AgK2P in Cmcm was studied in HSE, where its calculated E_g^dir equals 1.94 eV.
cesium silver bismuth chloride double perovskite was studied in r2SCANh, where its calculated E_g^dir equals 3.87 eV and its mass density equals 4.18 g/cm^3.
P2OSI6 in P1 was studied in HSE, where its calculated E_g^dir equals 2.14 eV.
Within HSE, BaBiSnTe5Tl in Cmc2_1 is found to have a calculated E_g^dir of 0.17 eV.
Within HSE, RbSbZn in P6_3/mmc is found to have a calculated E_g^dir of 1.27 eV.
Within HSE, boron oxyfluoride in P3m1 is found to have a calculated E_g^dir of 11.05 eV.
Within HSE, Br3InTl2 in Cmcm is found to have a calculated E_g^dir of 2.31 eV.
Within HSE, B2Ga2Li2O7 in P2_1/m is found to have a calculated E_g^dir of 5.96 eV and a mass density of 3.04 g/cm^3.
Within HSEsol, CsNa3CdTe3 in Pmm2 is found to have a calculated E_g^dir of 1.45 eV, a mass density of 4.17 g/cm^3 and a formation energy with respect to competing phases of 63 meV atom⁻¹.
dithallium tritelluride in C2/c was studied in HSE, where its calculated E_g^dir equals 1.19 eV. When it is measured, the band gap is 0.7 eV.
alpha-ferric oxide in R-3c was studied in r²SCAN, where its calculated E_g^dir equals 1.53 eV. When it is measured, the smallest direct gap is 2.58 eV (corundum, photoelectrochemical spectral response).
Ni11O25Sr4 in P-1 was studied in r2SCAN+rVV10, where its calculated E_g^dir equals 0.15 eV.
BaGeH3 in C2 was studied in HSE, where its calculated E_g^dir equals 1.88 eV, its mass density equals 3.97 g/cm^3 and its formation energy with respect to competing phases equals 19 meV atom⁻¹.
Within r²SCAN, AlAsCa2MnO3 in P4/nmm is found to have a calculated E_g^dir of 0.73 eV.
sodium manganese trifluoride in P1 was studied in r²SCAN, where its calculated E_g^dir equals 2.68 eV.
AuSe2Tl in P4/mbm was studied in HSE, where its calculated E_g^dir equals 0.91 eV.
Within vdW-DF3-opt2, IrSiTe3 in R-3 is found to have a calculated E_g^dir of 0.58 eV.
Cs12Fe2Mo4O21 in P1 was studied in r2SCAN+U, where its calculated E_g^dir equals 2.61 eV.
Within HSE, B2BiNaO6 in R-3c is found to have a calculated E_g^dir of 3.65 eV.
Within HSE, AsCsMg in P4/nmm is found to have a calculated E_g^dir of 1.92 eV.
lutetium oxychloride in Pmmn was studied in HSE, where its calculated E_g^dir equals 6.69 eV and its mass density equals 5.43 g/cm^3.
CsFeO2 in I-42d was studied in HSE, where its calculated E_g^dir equals 4.88 eV and its mass density equals 4.94 g/cm^3.
scandium bromide in P6_3/mmc was studied in HSE, where its calculated E_g^dir equals 3.35 eV. In experiments on ScBr3 (R-3), the optical gap is 3.5 eV (p to d band edge, approximate, optical absorption).
BCdCuS3 in Cm was studied in HSEsol, where its calculated E_g^dir equals 2.74 eV and its mass density equals 4.62 g/cm^3.